When LiSnBr3 in Cmc21 is calculated with DFT-HSE06, the computed band gap is 3.6 eV.
When substitutional Ga on the Pt site (GaPt) in L10 PtCo in P4/mmm, no. 123 (1/16 substitution) is calculated with DFT-r2SCAN, the substitution energy E_sub is -0.2 eV.
When the (001) surface of RhIn4 in P4/mmm (17.9 Å film) is calculated with DFT (LDA) (remark: doubtful: it includes the strain energy of another functional's geometry), the surface formation energy is 0.7 J/m2.
We ran HSE06+D3(BJ) on a 2D slab of TaHf2Se3Te3 in Cm, no. 8 (1L) and found that its E_vac − EF is 4.7 eV.
We ran DFT-PBEsol on a neutral Sb vacancy (site 2 of 5) in Ga2Al4AsSb5 in P3m1 (36-atom cell, from the pure elements) and found that its formation enthalpy is 2.9 eV.
We ran DFT-r2SCAN on RuBaAsF in P4/nmm, no. 129 and found that its unit-cell parameter a is 4.201 Å, its c lattice constant is 9.312 Å, its density is 6.715 g cm⁻³, its avg. NN distance rNN is 2.530 Å and its avg. distance from As to its 4 NNs is 2.437 Å.
We ran PET-OMat-S (machine-learned potential) on substitutional Cd on the Zn site (CdZn) (site 2 of 2) in ordered Mg0.25Zn0.75O in Cmmm, no. 65 (1/12 substitution) and found that its substitution energy E_sub is 1.1 eV.
When Ag substituting for Pd in CePdSb in P63/mmc (12.5% Ag) is calculated with DFT-PBEsol (remark: doubtful: the average over energy may be far from the value at the Fermi level itself, and can even change the other way), the degree of spin polarisation around EF is 73.46 %.